First-principles data

| compound | method | remark | result |
|---|---|---|---|
| Al–Si–Sc–O glass (17.6 at.% Al, 13.1 at.% Si, 6.7 at.% Sc and 62.6 at.% O) | hybrid DFT (HSE06) | a learned potential made the glass | calculated band gap including tail states 5.34 eV |
| GeAsTe glass (atomic ratio Ge:As:Te = 27:41:32) | r2SCAN+rVV10 | a learned potential made the glass | mass density 5.143 g/cm3; E-modulus 27.6 GPa; average CN 2.98; bond length averaged over all bonds 2.560 Å; formation energy 0.0865 eV/atom |
| GeSbTeSe glass (atomic ratio Ge:Sb:Te:Se = 35:9:25:31) | r2SCAN+rVV10 | a learned potential made the glass | mass density 5.176 g/cm3; E-modulus 25.7 GPa; average CN 2.82; bond length averaged over all bonds 2.603 Å; formation energy -0.0660 eV/atom |
| Zn–Ge–W–Al–O glass (19.1 at.% Zn, 8.4 at.% Ge, 6.5 at.% W, 4.2 at.% Al and 61.8 at.% O) | r2SCAN+rVV10 | a learned potential made the glass | mass density 5.416 g/cm3; E-modulus 72.6 GPa; average cation coordination 4.48; bond length averaged over all bonds 1.898 Å; formation energy -1.97 eV/atom |